First-principles data

Within HSE, Y3ZrO (R-3m) is found to have a density of states N(E) averaged over approximately E_F ± 0.4 eV of 1.023 states/eV per atom. A substitutional Ta impurity at the Zr site (site 2 of 2) in MoWZr2S8 (Pm) (1-in-8 replacement) was studied in HSEsol, where its density of states N(E) averaged over approximately E_F ± 0.4 eV equals 0.327 states/eV per atom. Within r²SCAN, Ag substituting for In in Nb3In (Pm-3n) (1 in 8) is found to have a density of states N(E) averaged over approximately E_F ± 0.4 eV of 1.222 states/eV per atom. Within r²SCAN, Mg3La3AuIn2 (P31m) is found to have a density of states N(E) averaged over approximately E_F ± 0.4 eV of 0.799 states/eV per atom.